With Stillinger-Weber (force field), we obtain for ordered HgSe0.5S0.5 in P-4m2, #115 (-2.4% equibiaxial strain in (100)) (remark: without LO-TO splitting) a highest zone-center phonon frequency of 345 cm⁻¹.
With DFT (LDA), we obtain for a two-dimensional (2D) nanosheet of ScBiSb2Te6 (remark: doubtful) an ionization potential of 5.1 eV.
Calculations on ordered Zr0.25Ti0.75O2 in C222, #21 (+2% axial strain in the [001] direction) with GFN1-xTB (tight binding) (remark: doubtful) yield a hole mass (harmonic mean over directions) of 2.816 m_e.
Calculations on ordered Ge0.5Si0.5O2 in I-4m2, #119 (fixed SnSiO4 cell) with DFT-HSE06 yield a calculated smallest direct gap of 3.955 eV.